Simulation summary

r2SCAN meta-GGA gives K₃Tl(SeO₃)₂ (P3̄) a distance to the next valence band of 0.95 eV.
r2SCAN meta-GGA predicts that LaTaO₄ (Pbca) has a distance to the next valence band of 0.00 eV.
r²SCAN+rVV10 gives C₁₃H₁₇ClN₂O₃S (P1̄) a distance to the next valence band of 0.19 eV.
r2SCAN meta-GGA gives NdMoBO₆ (P2₁/c) a distance to the next valence band of 0.00 eV.
r²SCAN+rVV10 gives C₁₀H₁₆CuIN₄S₂ (C2/c) a distance to the next valence band of 0.00 eV.
r2SCAN meta-GGA predicts that Ag₃IF₂ (C2/m) has a distance to the next valence band of 0.00 eV.
r2SCAN meta-GGA predicts that Ba₂In₂O₅ (I4̄2m) has a distance to the next valence band of 0.34 eV.
r2SCAN meta-GGA gives Tl2Ti2O5 (C2/m) a distance to the next valence band of 0.00 eV.